Simulation summary

formula  space group  theory  result
cubic SbS7F48  Im-3m, No. 229  rev-vdW-DF2  heat of formation -1.78 eV per atom
(100)-oriented tetragonal Sc4Mn4Si7 surface  I4/mmm, No. 139  r2SCAN meta-GGA  surface energy γ 1.74 J/m²